Relaxed structures from a DFT study of SiH2Cl adsorbed on Ni-terminated δ-Ni2Si(100) (axes b < a < c) precovered with 22.9 Ni per nm²

They can include metastable forms and reference structures, such as a clean host or a free molecule. Learned potentials proposed many of the starting structures, and made any amorphous part.

A slab (ClH2Ni72Si25, net moment 8.5 μB), relaxed in rev-vdW-DF2 with the first 32 atoms held:
100
Lattice="10.2355 0 0 -0.551 10.2207 0 0 0 25" pbc="T T F"
Ni 0.311 1.679 6
Ni 7.85 4.234 6
Ni 5.154 6.789 6
Ni 2.457 9.344 6
Ni 4.737 0.949 6.646
Ni 2.041 3.504 6.646
Ni 9.58 6.059 6.646
Ni 6.883 8.614 6.646
Si 9.008 0.055 6.872
Si 6.311 2.61 6.872
Si 3.615 5.165 6.872
Si 0.918 7.72 6.872
Si 2.542 1.332 7.232
Si -0.155 3.887 7.232
Si 7.384 6.443 7.232
Si 4.687 8.998 7.232
Ni 8.507 2.226 7.459
Ni 5.81 4.782 7.459
Ni 3.114 7.337 7.459
Ni 0.417 9.892 7.459
Ni 6.777 0.401 8.104
Ni 4.081 2.956 8.104
Ni 1.384 5.511 8.104
Ni 8.923 8.067 8.104
Ni 0.762 2.154 8.508
Ni 8.3 4.709 8.508
Ni 5.604 7.264 8.508
Ni 2.907 9.819 8.508
Ni 9.268 0.329 9.154
Ni 6.571 2.884 9.154
Ni 3.874 5.439 9.154
Ni 1.178 7.994 9.154
Si 7.121 8.866 9.334
Si 4.98 1.205 9.369
Si 2.286 3.764 9.373
Si 9.823 6.315 9.369
Si 8.768 2.499 9.744
Si 6.07 5.05 9.748
Si 0.675 10.167 9.742
Si 3.368 7.61 9.75
Ni 2.79 1.596 10.027
Ni 0.095 4.149 10.03
Ni 7.63 6.696 10.03
Ni 4.926 9.255 10.033
Ni 7.216 0.872 10.532
Ni 9.37 8.53 10.533
Ni 4.521 3.43 10.553
Ni 1.832 5.976 10.552
Ni 0.344 1.71 10.975
Ni 7.89 4.256 10.976
Ni 5.183 6.816 10.966
Ni 2.473 9.389 10.976
Ni 6.866 8.598 11.598
Ni 4.728 0.925 11.651
Ni 2.031 3.494 11.659
Ni 9.558 6.048 11.651
Si 9.001 0.048 11.842
Si 6.317 2.609 11.869
Si 3.622 5.173 11.903
Si 0.917 7.726 11.87
Ni 8.553 2.262 12.338
Ni 5.858 4.818 12.309
Ni 3.152 7.39 12.3
Ni 0.447 9.937 12.346
Si 2.601 1.388 12.454
Si -0.099 3.953 12.462
Si 7.443 6.528 12.509
Si 4.774 9.065 12.52
Ni 6.891 0.534 12.96
Ni 4.188 3.062 12.971
Ni 1.488 5.63 12.971
Ni 9.044 8.183 12.961
Ni 0.578 1.96 13.495
Ni 8.101 4.509 13.5
Ni 5.374 7.022 13.483
Ni 2.718 9.609 13.5
Ni 9.178 0.232 14.069
Ni 6.49 2.77 14.122
Ni 1.065 7.909 14.123
Ni 6.986 8.727 14.104
Ni 3.773 5.33 14.166
Ni 4.891 1.077 14.26
Ni 2.183 3.657 14.299
Ni 9.703 6.216 14.26
Ni 2.703 1.486 14.758
Ni 8.68 2.399 14.796
Ni -0.012 4.054 14.767
Ni 5.976 4.936 14.779
Ni 7.516 6.592 14.832
Ni 3.257 7.507 14.772
Ni 4.827 9.135 14.842
Ni 0.581 10.077 14.803
Ni 4.375 3.217 15.293
Ni 1.629 5.819 15.294
Ni 7.057 0.697 15.374
Ni 9.201 8.362 15.373
Si 7.266 9.02 16.287
H 7.643 0.401 16.819
H 8.875 8.931 16.819
Cl 6.325 8.028 17.861

A slab (ClH2Ni72Si25, net moment 9.4 μB), relaxed in rev-vdW-DF2 with the first 32 atoms held:
100
Lattice="10.2355 0 0 -0.551 10.2207 0 0 0 25" pbc="T T F"
Ni 0.311 1.679 6
Ni 7.85 4.234 6
Ni 5.154 6.789 6
Ni 2.457 9.344 6
Ni 4.737 0.949 6.646
Ni 2.041 3.504 6.646
Ni 9.58 6.059 6.646
Ni 6.883 8.614 6.646
Si 9.008 0.055 6.872
Si 6.311 2.61 6.872
Si 3.615 5.165 6.872
Si 0.918 7.72 6.872
Si 2.542 1.332 7.232
Si -0.155 3.887 7.232
Si 7.384 6.443 7.232
Si 4.687 8.998 7.232
Ni 8.507 2.226 7.459
Ni 5.81 4.782 7.459
Ni 3.114 7.337 7.459
Ni 0.417 9.892 7.459
Ni 6.777 0.401 8.104
Ni 4.081 2.956 8.104
Ni 1.384 5.511 8.104
Ni 8.923 8.067 8.104
Ni 0.762 2.154 8.508
Ni 8.3 4.709 8.508
Ni 5.604 7.264 8.508
Ni 2.907 9.819 8.508
Ni 9.268 0.329 9.154
Ni 6.571 2.884 9.154
Ni 3.874 5.439 9.154
Ni 1.178 7.994 9.154
Si 4.991 1.189 9.381
Si 2.274 3.778 9.38
Si 9.842 6.31 9.383
Si 7.11 8.884 9.393
Si 6.09 5.043 9.685
Si 3.38 7.619 9.725
Si 0.661 10.175 9.705
Si 8.768 2.509 9.763
Ni 2.804 1.623 9.989
Ni 7.663 6.724 9.988
Ni 0.079 4.139 10.092
Ni 4.903 9.23 10.114
Ni 7.214 0.869 10.535
Ni 4.541 3.447 10.574
Ni 1.821 5.984 10.551
Ni 9.392 8.534 10.584
Ni 5.29 6.722 10.946
Ni 0.395 1.683 10.984
Ni 7.83 4.33 11.001
Ni 2.401 9.47 10.961
Ni 4.742 0.909 11.661
Ni 2.035 3.538 11.669
Ni 9.621 6.06 11.677
Ni 6.813 8.616 11.677
Si 9 0.061 11.858
Si 6.319 2.628 11.879
Si 3.66 5.202 11.877
Si 0.966 7.756 11.944
Ni 3.28 7.495 12.056
Ni 8.603 2.334 12.239
Si 7.419 6.454 12.346
Si 2.55 1.37 12.356
Ni 0.385 9.912 12.431
Ni 5.833 4.762 12.53
Si -0.026 4.03 12.604
Si 4.802 9.168 12.809
Ni 6.963 0.62 12.957
Ni 4.147 2.972 12.989
Ni 1.616 5.742 13.024
Ni 8.938 8.132 12.997
Ni 5.407 7.053 13.44
Ni 0.564 1.965 13.506
Ni 8.12 4.509 13.542
Ni 2.658 9.615 13.482
Ni 9.168 0.235 14.131
Ni 3.847 5.216 14.133
Ni 6.435 2.803 14.155
Ni 0.964 7.97 14.204
Ni 6.924 8.833 14.249
Ni 4.941 0.936 14.287
Ni 2.159 3.658 14.298
Ni 9.775 6.184 14.323
Ni 3.163 7.461 14.412
Ni 7.559 6.647 14.631
Ni 2.729 1.476 14.664
Ni 8.649 2.409 14.736
Ni -0.005 4.03 14.904
Ni 0.553 10.135 14.895
Ni 6.045 4.968 15.105
Ni 4.78 9.006 15.23
Ni 7.059 0.702 15.332
Ni 4.358 3.127 15.311
Ni 9.114 8.389 15.312
Ni 1.747 5.806 15.426
Si 4.799 6.722 15.771
H 5.972 5.733 16.503
H 5.195 8.098 16.57
Cl 3.113 6.099 17.249

A slab (ClH2Ni72Si25, net moment 8.6 μB), relaxed in rev-vdW-DF2 with the first 32 atoms held:
100
Lattice="10.2355 0 0 -0.551 10.2207 0 0 0 25" pbc="T T F"
Ni 0.311 1.679 6
Ni 7.85 4.234 6
Ni 5.154 6.789 6
Ni 2.457 9.344 6
Ni 4.737 0.949 6.646
Ni 2.041 3.504 6.646
Ni 9.58 6.059 6.646
Ni 6.883 8.614 6.646
Si 9.008 0.055 6.872
Si 6.311 2.61 6.872
Si 3.615 5.165 6.872
Si 0.918 7.72 6.872
Si 2.542 1.332 7.232
Si -0.155 3.887 7.232
Si 7.384 6.443 7.232
Si 4.687 8.998 7.232
Ni 8.507 2.226 7.459
Ni 5.81 4.782 7.459
Ni 3.114 7.337 7.459
Ni 0.417 9.892 7.459
Ni 6.777 0.401 8.104
Ni 4.081 2.956 8.104
Ni 1.384 5.511 8.104
Ni 8.923 8.067 8.104
Ni 0.762 2.154 8.508
Ni 8.3 4.709 8.508
Ni 5.604 7.264 8.508
Ni 2.907 9.819 8.508
Ni 9.268 0.329 9.154
Ni 6.571 2.884 9.154
Ni 3.874 5.439 9.154
Ni 1.178 7.994 9.154
Si 4.979 1.202 9.347
Si 2.283 3.761 9.364
Si 9.825 6.317 9.367
Si 7.125 8.871 9.366
Si 8.764 2.499 9.746
Si 6.07 5.054 9.742
Si 3.373 7.608 9.749
Si 0.674 10.166 9.745
Ni 2.787 1.594 10.024
Ni 0.091 4.149 10.028
Ni 7.634 6.705 10.024
Ni 4.933 9.253 10.033
Ni 7.218 0.866 10.544
Ni 4.522 3.427 10.537
Ni 1.826 5.982 10.546
Ni 9.37 8.533 10.547
Ni 0.339 1.716 10.973
Ni 7.875 4.267 10.974
Ni 5.197 6.81 10.976
Ni 2.484 9.381 10.968
Ni 4.727 0.935 11.622
Ni 2.031 3.49 11.645
Ni 6.866 8.607 11.648
Ni 9.569 6.047 11.65
Si 9.011 0.061 11.862
Si 6.307 2.608 11.86
Si 3.621 5.167 11.869
Si 0.925 7.727 11.883
Ni 8.541 2.271 12.332
Ni 5.848 4.815 12.348
Ni 3.162 7.382 12.302
Ni 0.453 9.935 12.314
Si 7.437 6.503 12.449
Si 2.613 1.395 12.473
Si -0.093 3.951 12.461
Si 4.754 9.08 12.497
Ni 6.905 0.523 12.988
Ni 4.185 3.077 12.971
Ni 1.496 5.63 12.961
Ni 9.025 8.175 12.961
Ni 0.576 1.954 13.489
Ni 8.118 4.519 13.49
Ni 5.412 7.068 13.497
Ni 2.702 9.603 13.482
Ni 9.175 0.241 14.108
Ni 6.483 2.8 14.087
Ni 3.798 5.335 14.119
Ni 1.089 7.902 14.144
Ni 4.872 1.077 14.171
Ni 2.184 3.659 14.252
Ni 9.735 6.218 14.288
Ni 7.025 8.771 14.261
Ni 2.685 1.497 14.785
Ni 8.678 2.41 14.782
Ni 0.001 4.051 14.767
Ni 5.985 4.964 14.806
Ni 7.54 6.609 14.757
Ni 3.286 7.505 14.772
Ni 4.841 9.144 14.814
Ni 0.58 10.077 14.779
Ni 1.682 5.793 15.286
Ni 9.191 8.375 15.28
Ni 7.063 0.699 15.383
Ni 4.346 3.264 15.375
Si 5.011 1.371 16.381
H 4.744 2.976 16.874
H 4.27 0.605 17.421
Cl 7.01 1.341 17.508

A slab (ClH2Ni72Si25, net moment 8.5 μB), relaxed in rev-vdW-DF2 with the first 32 atoms held:
100
Lattice="10.2355 0 0 -0.551 10.2207 0 0 0 25" pbc="T T F"
Ni 0.311 1.679 6
Ni 7.85 4.234 6
Ni 5.154 6.789 6
Ni 2.457 9.344 6
Ni 4.737 0.949 6.646
Ni 2.041 3.504 6.646
Ni 9.58 6.059 6.646
Ni 6.883 8.614 6.646
Si 9.008 0.055 6.872
Si 6.311 2.61 6.872
Si 3.615 5.165 6.872
Si 0.918 7.72 6.872
Si 2.542 1.332 7.232
Si -0.155 3.887 7.232
Si 7.384 6.443 7.232
Si 4.687 8.998 7.232
Ni 8.507 2.226 7.459
Ni 5.81 4.782 7.459
Ni 3.114 7.337 7.459
Ni 0.417 9.892 7.459
Ni 6.777 0.401 8.104
Ni 4.081 2.956 8.104
Ni 1.384 5.511 8.104
Ni 8.923 8.067 8.104
Ni 0.762 2.154 8.508
Ni 8.3 4.709 8.508
Ni 5.604 7.264 8.508
Ni 2.907 9.819 8.508
Ni 9.268 0.329 9.154
Ni 6.571 2.884 9.154
Ni 3.874 5.439 9.154
Ni 1.178 7.994 9.154
Si 9.818 6.311 9.334
Si 4.983 1.209 9.374
Si 2.284 3.76 9.369
Si 7.126 8.871 9.369
Si 8.766 2.495 9.749
Si 6.065 5.055 9.75
Si 3.371 7.612 9.743
Si 0.678 10.164 9.744
Ni 2.792 1.594 10.03
Ni 0.09 4.141 10.031
Ni 7.623 6.701 10.032
Ni 4.936 9.261 10.029
Ni 1.831 5.975 10.533
Ni 9.362 8.538 10.532
Ni 7.217 0.874 10.553
Ni 4.529 3.421 10.553
Ni 0.352 1.7 10.976
Ni 7.878 4.262 10.966
Ni 5.171 6.832 10.976
Ni 2.488 9.376 10.975
Ni 9.563 6.042 11.598
Ni 4.727 0.939 11.659
Ni 2.018 3.493 11.651
Ni 6.874 8.591 11.651
Si 0.911 7.713 11.843
Si 9.013 0.054 11.871
Si 6.319 2.618 11.905
Si 3.613 5.171 11.871
Ni 8.555 2.264 12.305
Ni 5.847 4.834 12.302
Ni 3.144 7.382 12.343
Ni 0.462 9.926 12.34
Si 2.596 1.397 12.46
Si -0.096 3.974 12.512
Si 7.469 6.508 12.516
Si 4.748 9.054 12.457
Ni 6.886 0.508 12.972
Ni 4.183 3.073 12.972
Ni 1.507 5.629 12.961
Ni 9.036 8.198 12.96
Ni 0.561 1.952 13.5
Ni 8.069 4.465 13.483
Ni 5.413 7.053 13.5
Ni 2.723 9.625 13.495
Ni 9.187 0.211 14.125
Ni 3.76 5.353 14.125
Ni 9.682 6.169 14.102
Ni 1.087 7.897 14.07
Ni 6.468 2.774 14.168
Ni 4.879 1.1 14.299
Ni 2.161 3.661 14.26
Ni 7.035 8.741 14.259
Ni 2.684 1.498 14.764
Ni 8.67 2.378 14.776
Ni -0.026 4.034 14.835
Ni 5.952 4.952 14.775
Ni 7.523 6.578 14.839
Ni 3.276 7.52 14.801
Ni 4.847 9.15 14.761
Ni 0.59 10.063 14.799
Ni 7.071 0.66 15.294
Ni 4.323 3.263 15.294
Ni 1.659 5.805 15.374
Ni 9.202 8.357 15.375
Si -0.282 6.454 16.285
H 1.325 6.364 16.822
H 9.779 8.054 16.822
Cl 9.008 5.457 17.854

A slab (ClH2Ni72Si25, net moment 8.7 μB), relaxed in rev-vdW-DF2 with the first 32 atoms held:
100
Lattice="10.2355 0 0 -0.551 10.2207 0 0 0 25" pbc="T T F"
Ni 0.311 1.679 6
Ni 7.85 4.234 6
Ni 5.154 6.789 6
Ni 2.457 9.344 6
Ni 4.737 0.949 6.646
Ni 2.041 3.504 6.646
Ni 9.58 6.059 6.646
Ni 6.883 8.614 6.646
Si 9.008 0.055 6.872
Si 6.311 2.61 6.872
Si 3.615 5.165 6.872
Si 0.918 7.72 6.872
Si 2.542 1.332 7.232
Si -0.155 3.887 7.232
Si 7.384 6.443 7.232
Si 4.687 8.998 7.232
Ni 8.507 2.226 7.459
Ni 5.81 4.782 7.459
Ni 3.114 7.337 7.459
Ni 0.417 9.892 7.459
Ni 6.777 0.401 8.104
Ni 4.081 2.956 8.104
Ni 1.384 5.511 8.104
Ni 8.923 8.067 8.104
Ni 0.762 2.154 8.508
Ni 8.3 4.709 8.508
Ni 5.604 7.264 8.508
Ni 2.907 9.819 8.508
Ni 9.268 0.329 9.154
Ni 6.571 2.884 9.154
Ni 3.874 5.439 9.154
Ni 1.178 7.994 9.154
Si 4.977 1.205 9.362
Si 2.288 3.765 9.378
Si 9.822 6.312 9.362
Si 7.12 8.864 9.361
Si 8.767 2.501 9.742
Si 6.069 5.047 9.749
Si 3.365 7.61 9.749
Si 0.677 10.167 9.742
Ni 2.792 1.597 10.028
Ni 0.097 4.152 10.028
Ni 7.627 6.693 10.037
Ni 4.924 9.253 10.037
Ni 7.191 0.887 10.525
Ni 9.385 8.505 10.525
Ni 4.525 3.428 10.56
Ni 1.831 5.98 10.56
Ni 0.354 1.724 10.968
Ni 7.894 4.249 10.986
Ni 5.174 6.811 10.97
Ni 2.47 9.388 10.986
Ni 4.731 0.94 11.648
Ni 9.572 6.052 11.648
Ni 6.854 8.584 11.633
Si 9 0.046 11.71
Ni 2.038 3.501 11.667
Si 6.325 2.613 11.902
Si 3.622 5.173 11.912
Si 0.92 7.734 11.902
Ni 8.557 2.241 12.348
Ni 5.857 4.818 12.311
Ni 3.148 7.386 12.311
Ni 0.429 9.943 12.348
Si 2.608 1.387 12.452
Si -0.104 3.957 12.452
Si 7.447 6.498 12.489
Si 4.74 9.063 12.489
Ni 6.882 0.509 12.95
Ni 9.025 8.177 12.95
Ni 4.2 3.065 12.985
Ni 1.486 5.636 12.985
Ni 0.607 1.991 13.471
Ni 8.111 4.48 13.514
Ni 5.389 7.038 13.49
Ni 2.689 9.618 13.514
Ni 9.184 0.241 13.927
Ni 6.528 2.739 14.157
Ni 3.783 5.343 14.173
Ni 1.035 7.943 14.157
Ni 6.996 8.733 14.178
Ni 4.895 1.078 14.267
Ni 2.199 3.671 14.316
Ni 9.7 6.224 14.267
Ni 2.702 1.49 14.758
Ni -0.006 4.056 14.758
Ni 5.981 4.918 14.772
Ni 7.51 6.583 14.791
Ni 3.241 7.514 14.772
Ni 4.821 9.131 14.791
Ni 8.743 2.34 14.861
Ni 0.518 10.134 14.861
Ni 4.385 3.213 15.305
Ni 1.624 5.829 15.304
Ni 7.08 0.622 15.355
Ni 9.127 8.381 15.355
Si 9.129 0.182 16.231
H 7.506 0.229 16.815
H 8.712 8.785 16.815
Cl 10.011 1.113 17.884
